PET-OMat-S (machine-learned potential) gives Hf$_2$CoPt$_3$Si$_4$ (space group Cm, monoclinic) a bulk elastic modulus of 181 GPa. SevenNet-l3i5 (machine-learned potential) predicts that Li3AgH4F8 (space group R-3m) has a bulk elastic modulus of 42 GPa. MACE-MPA-0+D3(BJ) (machine-learned potential) predicts that YScAl$_2$N$_4$ (space group R-3m, rhombohedral) has a bulk elastic modulus of 224 GPa. SevenNet-0 (machine-learned potential) gives ordered Na$_{0.25}$Li$_{0.75}$I (space group Pm-3m, cubic) a bulk elastic modulus of 17 GPa. MACE-MPA-0 (machine-learned potential) predicts that SiGeCOS (space group Cc) has a bulk elastic modulus of 46 GPa. PET-OMAD-S (machine-learned potential) gives Ga3Al2AsSb4 (space group Imm2) a bulk elastic modulus of 52 GPa. GFN1-xTB (tight binding) predicts that ordered Sn$_{0.25}$Ge$_{0.375}$Si$_{0.375}$ (space group P3m1, trigonal) has a bulk elastic modulus of 69 GPa. SevenNet-l3i5 (machine-learned potential) predicts that ordered Al$_{0.5}$In$_{0.5}$GaO$_3$ (space group Cm, monoclinic) has a bulk elastic modulus of 141 GPa.